HISS run on OsSi4P4 (P1), +3% uniaxial deformation along [010], cell otherwise fixed finished: calculated smallest valence-to-conduction band gap at the same k-point = 2.958 eV
HSE06 run on Ge4S3Te (R3m) finished: calculated smallest valence-to-conduction band gap at the same k-point = 1.224 eV
DD-RSH-CAM run on cadmium(II) selenide (R3m), at the lattice parameters of CdS finished: calculated smallest valence-to-conduction band gap at the same k-point = 2.307 eV [lab value: unstrained CdSe (P63mc): band gap 1.7 eV (300 K)]
PBEsol+D3 run on Al2InBN4 (P-42m), at a pressure of 2.5 GPa finished: calculated smallest valence-to-conduction band gap at the same k-point = 2.170 eV